| Formula | System | Functional | Remark | Result |
|---|---|---|---|---|
| Zr in place of one Si atom in the top plane of the Si-terminated tetragonal MoSi2(112) surface | - | RPBE on rescaled rev-vdW-DF2 geometries | the same calculation in rev-vdW-DF2 missed its lab check on pure metals | substitution energy E_sub (Zr on the Si site, elemental solid reference states) -0.28 eV; seg. energy (ref. like site at depth 4.4 Å, negative favors this site) -1.59 eV |
| Ni in place of one Rh atom 4.3 Å below the Rh(111) surface | - | rev-vdW-DF2 | this method missed its lab check on pure metals | energy of substituting an atom from ferromagnetic solid nickel for rhodium, with the removed atom going to solid rhodium 0.28 eV |
| single nickel solute atom on a substitutional site 4.1 Å below the (111) surface of copper | - | RPBE on rescaled rev-vdW-DF2 geometries | the same calculation in rev-vdW-DF2 missed its lab check on pure metals | energy of substituting an atom from ferromagnetic solid nickel for copper, with the removed atom going to solid copper -0.04 eV |
| Si-terminated NbSi₂(101̄2) slab with Sb substituted at one Si site 0.4 Å below the surface | - | rev-vdW-DF2 | this method missed its lab check on pure metals | substitution energy of Sb for Si (Sb referenced to gas-phase SbH₃ minus 3/2 H₂, Si to solid Si) -2.17 eV; seg. energy (ref. like site at depth 4.1 Å, negative favors this site) -2.05 eV |
| one antimony atom incorporated on the cobalt sublattice of CoSi at 3.0 Å below the Co/Si-terminated (100) face | - | rev-vdW-DF2 | this method missed its lab check on pure metals; the clean slab may be magnetic; run without spin, though it may be magnetic; metastable, as a structure with a displaced host atom lies over 1 eV lower | E_sub (Sb from SbH₃(g) − 3/2 H₂(g), Co to FM bulk Co) 3.14 eV |
| Ta_Si defect in the topmost plane of the Si-terminated (011) surface of PtSi | Ta relaxes to an off-site position, axes chosen so that b < a < c | rev-vdW-DF2 | this method missed its lab check on pure metals; a host atom moved far off its site | substitution energy E_sub (Ta on the Si site, elemental solid reference states) 2.46 eV; seg. energy (ref. like site at depth 5.1 Å, negative favors this site) 0.59 eV |
| substitutional P at the Ti site 3.8 Å below the Si/Ti-terminated Ti₅Si₃(0001) surface | - | r2SCAN+rVV10 on rescaled rev-vdW-DF2 geometries | the same calculation in rev-vdW-DF2 missed its lab check on pure metals; the slab may have a lower magnetic state | substitution energy of P for Ti (P referenced to gas-phase PH₃ minus 3/2 H₂, Ti to solid Ti) 2.07 eV |
| single substitutional Mo impurity in the surface plane of Ru(101̄1) | - | rev-vdW-DF2 | this method missed its lab check on pure metals | substitution energy E_sub (Mo on the Ru site, elemental solid reference states) -0.18 eV; seg. energy (ref. like site at depth 4.4 Å, negative favors this site) 0.10 eV |
| substitutional As at the Ir site 0.8 Å below the Si-terminated IrSi(011) surface | As relaxes to an off-site position, axes chosen so that b < a < c | rev-vdW-DF2 | this method missed its lab check on pure metals; metastable, as the impurity lies lower away from the site | substitution energy of As for Ir (As referenced to gas-phase AsH₃ minus 3/2 H₂, Ir to solid Ir) 0.00 eV |
| Cu in place of one Ni atom 5.0 Å below the Ni/Si-terminated NiSi(010) surface | axes b < a < c | BEEF-vdW on rescaled rev-vdW-DF2 geometries | the same calculation in rev-vdW-DF2 missed its lab check on pure metals | Cu_Ni defect formation energy (μ_Cu from solid Cu, μ_Ni from ferromagnetic bulk Ni) 1.29 eV |
| substitutional S at the Ni site 0.7 Å below the Si-terminated NiSi₂(111) surface | S does not stay on-site when relaxed | BEEF-vdW on rescaled rev-vdW-DF2 geometries | the same calculation in rev-vdW-DF2 missed its lab check on pure metals | E_sub (S vs. H₂S(g) − H₂(g), Ni vs. FM solid Ni) 0.84 eV; seg. energy (ref. like site at depth 3.8 Å, negative favors this site) -3.05 eV |
| Si-terminated TaSi₂(101̄2) slab with Sn substituted at one Si site 0.4 Å below the surface | - | RPBE on rescaled rev-vdW-DF2 geometries | the same calculation in rev-vdW-DF2 missed its lab check on pure metals | E_sub (Sn replacing Si, solid α-Sn and solid Si references) -0.16 eV; seg. energy (ref. like site at depth 4.2 Å, negative favors this site) -1.97 eV |
| single ruthenium solute atom on a substitutional site 2.2 Å below the (111) surface of iridium | - | BEEF-vdW on rescaled rev-vdW-DF2 geometries | the same calculation in rev-vdW-DF2 missed its lab check on pure metals | substitution energy E_sub (Ru on the Ir site, elemental solid reference states) -0.28 eV; seg. energy (ref. like site at depth 4.4 Å, negative favors this site) -0.12 eV |
| Sc-terminated ScSi(010) slab with C substituted at one Sc site 4.8 Å below the surface | axes c < a < b, C relaxes off the site | BEEF-vdW on rescaled rev-vdW-DF2 geometries | the same calculation in rev-vdW-DF2 missed its lab check on pure metals; run without spin, though it may be magnetic; metastable, as the impurity lies lower away from the site | formation energy of substitutional C at the Sc site with respect to CH₄(g) − 2 H₂(g) and Sc(s) 6.06 eV |
| Sn in place of one Al atom 1.1 Å below the Al-terminated Al3Ti(110) surface | - | RPBE on rescaled rev-vdW-DF2 geometries | the same calculation in rev-vdW-DF2 missed its lab check on pure metals | E_sub (Sn replacing Al, solid α-Sn and solid Al references) 0.18 eV; seg. energy (ref. like site at depth 4.0 Å, negative favors this site) -0.49 eV |
| O_Al defect in the topmost plane of the Al-terminated (110) surface of Al₃Ta | O does not stay on-site when relaxed | RPBE on rescaled rev-vdW-DF2 geometries | the same calculation in rev-vdW-DF2 missed its lab check on pure metals | E_sub (O from H₂O(g) − H₂(g), Al to Al(s)) 0.50 eV; seg. energy (ref. like site at depth 5.3 Å, negative favors this site) -2.19 eV |
| single tin solute atom on a substitutional site 4.6 Å below the (110) surface of niobium | - | RPBE on rescaled rev-vdW-DF2 geometries | the same calculation in rev-vdW-DF2 missed its lab check on pure metals | E_sub (Sn replacing Nb, solid α-Sn and solid Nb references) -0.56 eV |
| substitutional In at the Ru site 1.3 Å below the Al-terminated RuAl(100) surface | - | RPBE on rescaled rev-vdW-DF2 geometries | the same calculation in rev-vdW-DF2 missed its lab check on pure metals | substitution energy of In for Ru (In referenced to gas-phase InH₃ minus 3/2 H₂, Ru to solid Ru) 0.66 eV; seg. energy (ref. like site at depth 4.3 Å, negative favors this site) 1.15 eV |
| substitutional Sn at the Al site 2.7 Å below the Al-terminated γ-TiAl(110) surface | Miller indices refer to the four-atom cell | r2SCAN+rVV10 on rescaled rev-vdW-DF2 geometries | the same calculation in rev-vdW-DF2 missed its lab check on pure metals; the slab may have a lower magnetic state | E_sub (Sn replacing Al, solid α-Sn and solid Al references) 0.25 eV; seg. energy (ref. like site at depth 5.5 Å, negative favors this site) 0.03 eV |
| substitutional F at the Ir site 4.4 Å below the Al/Ir-terminated IrAl(110) surface | - | BEEF-vdW on rescaled rev-vdW-DF2 geometries | the same calculation in rev-vdW-DF2 missed its lab check on pure metals | formation energy of substitutional F on the Ir site relative to HF(g) − 1/2 H₂(g) and Ir(s) 2.88 eV |
| O_Al in RhAl(110) (top surface layer, Al/Rh-terminated) | O does not stay on-site when relaxed | r2SCAN+rVV10 on rescaled rev-vdW-DF2 geometries | the same calculation in rev-vdW-DF2 missed its lab check on pure metals; metastable, as the impurity lies lower away from the site | E_sub (O from H₂O(g) − H₂(g), Al to Al(s)) 3.09 eV; seg. energy (ref. like site at depth 4.3 Å, negative favors this site) -2.44 eV |
| Si in place of one Co atom 0.2 Å below the Al/Co-terminated CoAl(110) surface | - | RPBE on rescaled rev-vdW-DF2 geometries | the same calculation in rev-vdW-DF2 missed its lab check on pure metals | Si_Co defect formation energy (μ_Si from solid Si, μ_Co from ferromagnetic bulk Co) 0.23 eV; seg. energy (ref. like site at depth 4.1 Å, negative favors this site) -1.84 eV |
| Cu on Zr's site in amorphous Ni50Zr50 | mean over sites | r2SCAN meta-GGA | not checked against measurements; a learned potential made the glass; only 2 sites gave a value | substitutional energy with respect to bulk copper and bulk zirconium 0.42 eV |
| single substitutional N impurity in the surface plane of Pt(111) | N does not stay on-site when relaxed | rev-vdW-DF2 | this method missed its lab check on pure metals; metastable, as a structure with a displaced host atom lies lower | substitution energy of N for Pt (N referenced to gas-phase NH₃ minus 3/2 H₂, Pt to solid Pt) 2.39 eV; seg. energy (ref. like site at depth 4.6 Å, negative favors this site) -0.92 eV |